First-principles data

At the DFT-r2SCAN level, Nb substituting for Zr in YZrN2 (R-3m) (1 in 7) shows a substitution energy of 1.70 eV. At the rev-vdW-DF2 level, La substituting for Nb in β-Nb2C (P-31m) (1 in 18) shows a mean density of states in a window of roughly ±0.4 eV centred on E_F of 0.581 states/eV per atom. At the HISS level, the (10-10) surface of BaPd2Ga (P63/mmc) (11.4 Å film) shows a calculated bandgap energy of 0.00 eV. At the DFT-PBEsol level, neutral antisite gold on the sulfur sublattice (Au_S) (3-fold site) in BaScAuS3 (Cmcm) (36-atom supercell, referenced to the pure elements) shows a defect formation enthalpy ΔH_f of 2.88 eV.